First-principles data

A Ta-for-vanadium substitution in VRu2Fe (No. 225) (site fraction 1/8) was studied in DFT-PBEsol (remark: doubtful: the average over energy may be far from the value at the Fermi level itself, and can even change the other way), where its spin polarization ratio near the Fermi energy equals -16.96 %.

Within SCAN, a rock-salt PbTe(001) slab (No. 225) (slab thickness = 19.3 Å) is found to have an ionization potential of 4.7 eV. Measurements on PbTe (Fm-3m) find an ionisation energy of 5 eV (photoemission threshold).